Hf2Ta2CN3 (P3m1)
functional: PBEsol
electronic density of states near the Fermi level (within about 0.2 eV): 0.369 states/eV per atom
VRH shear modulus G: 173.3 GPa
E_Hill: 437.6 GPa
elastic modulus C11: 576.0 GPa
elastic modulus C12: 173.2 GPa
elastic modulus C13: 169.1 GPa

InB5Sb6 (P3m1)
functional: r2SCAN+SOC
average volume per atom: 21.0 Å3/atom

Sr4H5F3 (#215)
functional: LDA
mean high-frequency relative permittivity: 3.162
long-wavelength index of refraction (isotropic average): 1.778
signed birefringence (n_ε − n_ω): 0.000

CaGaH5 (#4), +3% isotropic strain within the (001) plane
functional: SevenNet-l3i5 (machine-learned potential)
average in-plane stress (σ_xx + σ_yy)/2 (tensile > 0): 1.410 GPa

La3SnO (Pm-3m), -0.8% biaxial strain in the (001) plane
functional: LDA
electronic density of states near the Fermi level (within about 0.2 eV): 0.887 states/eV per atom
total energy per atom referenced to zero strain: 1.627 meV per atom
average in-plane stress (σ_xx + σ_yy)/2 (tensile > 0): -1.316 GPa

SrZnAsF (#129), fixed BaZnAsF cell
functional: LDA
remark: doubtful
lowest zone-center optical phonon frequency (negative if imaginary): 49.28 cm^-1

LuRu2Ga2B (#123)
functional: PBEsol
resistivity–mean free path product in the basal plane: 20.41 10⁻¹⁶ Ω m²
bulk resistivity × MFP, c direction: 24.98 10⁻¹⁶ Ω m²
Voigt-Reuss-Hill Poisson ratio ν_VRH: 0.272
isotropic aggregate V_P: 5.474 km/s
polycrystalline transverse sound velocity: 3.063 km/s
Θ_D (elastic): 411.2 K

Pt4SeS3 (I-42m)
functional: r2SCAN
ρ_calc: 10.23 g/cm^3
mean nearest-neighbor separation: 2.335 Å
lattice parameter a: 5.003 Å
c: 12.40 Å
mean bond length at the S site for 4-fold coordination: 2.336 Å
mean bond length at the Se site for 4-fold coordination: 2.398 Å